Computed values

## gaseous Ti(NCO)(OMe)3⁺, doublet, cation of: (isocyanato)trimethoxotitanium
ωB97X-D3(BJ) results
lowest Hirshfeld spin density on a single methoxy group: 0.02
highest single-ligand methoxide spin population (Hirshfeld analysis): 0.96

## gaseous GeMe(OMe)3⁺, doublet, cation of: trimethoxy(methyl)germane
ωB97X-D3(BJ) results
lowest Hirshfeld spin density on a single methoxy group: 0.00
highest single-ligand methoxide spin population (Hirshfeld analysis): 0.96

## gaseous TiCp(OMe)3⁻, doublet, anion of: (cyclopentadienyl)trimethoxotitanium
ωB97X-D3(BJ) results
lowest Hirshfeld spin density on a single methoxy group: 0.02
highest single-ligand methoxide spin population (Hirshfeld analysis): 0.03

## gaseous SiMe(OMe)3⁺, doublet, cation of: trimethoxy(methyl)silane
ωB97X-D3(BJ) results
lowest Hirshfeld spin density on a single methoxy group: 0.01
highest single-ligand methoxide spin population (Hirshfeld analysis): 0.50

## gaseous Hf(vinyl)(OMe)3⁻, doublet, anion of: trimethoxo(vinyl)hafnium
ωB97X-D3(BJ) results
remark: the ion is at best metastable
lowest Hirshfeld spin density on a single methoxy group: 0.03
highest single-ligand methoxide spin population (Hirshfeld analysis): 0.09